Formula; Theory; Remark; Electron barrier [eV]; Hole barrier [eV]
AuZn/6H-SiC(000-1) contact; r2SCAN with HSE06 band edges; this method failed its lab check; 2.42; 0.49